Calculated properties

hexagonal NaBaBi [P$\bar{6}$2m, hexagonal] was studied in HSE, where its calculated band gap equals 0.90 eV. Within r2SCAN+U, triclinic KCrAs$_{2}$O$_{7}$ [P$\bar{1}$, triclinic] is found to have a calculated band gap of 3.36 eV. Cu2AsBr5 [P1] was studied in HSE, where its calculated band gap equals 1.78 eV. Within HSE, monoclinic Sc$_{4}$SiSe$_{3}$ [P2/c, monoclinic] is found to have a calculated band gap of 0.00 eV.